Calculations on Na2H2Cl3F (No. 6) with DFT (r2SCAN) yield an electron effective mass m* of 0.47 m0.

With r2SCAN+rVV10, we obtain for YPd5Ga (No. 123) a V/N of 16.6 A^3/atom.

With PET-OMat-S (machine-learned potential), we obtain for Hf3TaNb2Au2 (No. 107) an incompressibility of 140 GPa.

Calculations on CaIrGaAl (No. 160) with PET-OMAD-S (machine-learned potential) yield an elastic modulus C44 of 19.41 GPa, a ν (Hill average) of 0.304, a longitudinal sound speed in the polycrystalline material of 3.897 km/s, a transverse acoustic velocity v_T in polycrystalline form of 2.066 km/s and a Debye temperature (elastic) of 251.0 K.

With DFT-PBEsol, we obtain for MgPb3Se3Te (No. 160) (in the CdPb3Se3Te lattice) a lowest zone-centre optic mode frequency (negative when imaginary) of 31.70 1/cm.

Calculations on ZrNbNiSi3 (No. 38) with PET-OMat-S (machine-learned potential) yield a formation energy per atom of -0.50 eV/atom.

Calculations on BaPtP2 (No. 10) with hybrid DFT (HSE06) yield an incompressibility of 76 GPa.

Calculations on Ba2Li3Al (No. 8) with DFT-PBEsol (remark: without LO-TO splitting) yield an ω_max(Γ) of 283 1/cm.

Calculations on WMo2Al (No. 40) with EAM (force field) yield an incompressibility of 248 GPa.

Calculations on InGa2P3 (Pmm2) with DFT (r2SCAN) (remark: without LO-TO splitting) yield an ω_max(Γ) of 379 1/cm.

Calculations on Ga3B2NP4 (R3m) with hybrid DFT (HSE06) yield a formation energy per atom of -0.22 eV/atom.

Calculations on CdHg3ZnS5 (No. 160) (at 0.5 GPa) with r2SCAN50 yield a calculated E_g (direct) of 3.358 eV.

Calculations on Ga2STe2 (I41md) with MACE-MPA-0 (machine-learned potential) yield a formation energy per atom of -0.39 eV/atom.

Calculations on K6OPo2 (No. 164) with DFT-PBEsol (remark: doubtful) yield a one-third of the trace of the high-frequency dielectric tensor of 4.611 and a n_∞ (orientational average) of 2.147.

Calculations on Sn6TeSe3 (Amm2) with SCAN (remark: doubtful: it includes the strain energy of another functional's geometry) yield a formation energy per atom of -0.04 eV/atom.

Calculations on TiMo2TaSi4 (No. 25) with DFT-PBEsol (remark: without LO-TO splitting) yield an ω_max(Γ) of 421 1/cm.

With DFT-PBEsol, we obtain for Mg2ZnN2 (I4/mmm) (-2% uniaxial strain along [100]) a lowest zone-centre optic mode frequency (negative when imaginary) of 158.6 1/cm, a directionally averaged lattice thermal conductivity κ_L at room temperature of 18.23 W m-1 K-1, a 300 K lattice thermal conductivity (LTC) transverse to the c axis of 17.60 W m-1 K-1, a c-axis lattice thermal conductivity at room temperature of 19.51 W m-1 K-1 and a Tr(κ_L)/3 at room temperature with zero isotopic mass variance of 19.55 W m-1 K-1.

Calculations on GaNbF6 (No. 225) with SevenNet-0 (machine-learned potential) yield a V/N of 23.9 A^3/atom.

Calculations on SnGe4SSe4 (No. 160) (uniaxial strain ε = -2% along [0001]) with DFT (r2SCAN) yield an a of 3.951 Å, a unit-cell edge length c of 53.01 Å, a volumetric mass density of 5.263 g/cc, an avg. NN distance r_NN of 2.648 Å, a shortest bond length from Se to its first coordination sphere of 2.639 Å and a distance from Se to its farthest first-shell neighbor of 3.136 Å.

Calculations on Cu4Si (Cmmm) with DFT (r2SCAN) yield a volumetric mass density of 7.306 g/cc, an avg. NN distance r_NN of 2.346 Å, an a of 3.893 Å, a b lattice parameter of 8.403 Å, a unit-cell edge length c of 3.922 Å and a Cu-site bond length averaged over the 2 nearest neighbours of 2.347 Å. Measurements on Cu4Si (phase not stated) find a density of 7.53 g/cm³.

Calculations on Ga4AlBN6 (No. 146) (at 2 GPa) with DFT-PBEsol yield a V/N of 10.1 A^3/atom.

With hybrid DFT (HSE06), we obtain for RbBrF2 (No. 166) a V/N of 28.0 A^3/atom.

Calculations on NaAuBaTeSe (No. 3) with DFT (LDA) yield a calculated energy band gap of 1.77 eV.

Calculations on SrRu2Si2 (I4/mmm) with PET-OMat-S (machine-learned potential) yield a V/N of 18.5 A^3/atom.